When rhombohedral Fr1 I2 K1 (space group R-3m) is calculated with HSE06, the computed energy band gap is 4.56 eV.

We ran PBEsol on P on the O site (site 5 of 5) in antiferroelectric PbZrO3 (1 in 24) (remark: doubtful) and found that its net μ_spin per cell is 0.500 μB and its largest atomic spin magnetic moment is 0.195 μB.

We ran r2SCAN on Y on the Sc site in cubic Al1 Cu1 Sc1 Zn1 (space group F-43m) (1 in 8) (remark: doubtful: it includes the strain energy of another functional's geometry) and found that its ΔE_sub is 0.22 eV.

We ran LDA on an isolated sheet of monoclinic Mo3 S4 Se4 Ta1 (space group Pm) (2 layers) and found that its computed energy band gap is 0.00 eV.

We ran LC-ωPBE on H on the O site (3-fold site) in orthorhombic CuGeO3 (1 in 18) (remark: not the ground state) and found that its computed ε(lowest unoccupied) − ε(highest occupied) is 5.524 eV, its net μ_spin per cell is 5 μB and its largest atomic spin magnetic moment is 0.773 μB.

We ran DSH on N on the O site in rhombohedral B1 Cl2 Cs1 O3 Zn2 (space group R32) (1 in 12) (remark: doubtful) and found that its computed largest gap near EF is 6.385 eV.

We ran PBEsol on tetragonal Al1 Ba2 (space group I4/mmm) and found that its density of states within about 0.4 eV of the Fermi energy is 0.867 states/eV per atom.

When the (001) surface of NbCoGe (space group Pnma) (10.6 Å film) is calculated with SevenNet-l3i5 (machine-learned potential), the γ_surf is 2.05 J m⁻².

We ran PET-OMat-S (machine-learned potential) on monoclinic Ag1 Se4 Te1 (010) (space group P2/c) (7.9 Å film) and found that its γ_surf is 0.41 J m⁻².

When the (001) surface of Sc2Ti2CBi2 (space group I4/mmm) (22.3 Å film) is calculated with r2SCAN, the γ_surf is 0.51 J m⁻².

When In on the Al site (site 6 of 10) in trigonal Ag1 Al5 (space group P3m1) (1 in 40) is calculated with HSE06, the ΔE_sub is 0.75 eV.

When tetragonal H5 La2 (110) (space group I4_1/amd) (5.8 Å film) is calculated with HSE06, the density of states within about 0.2 eV of the Fermi energy is 0.265 states/eV per atom.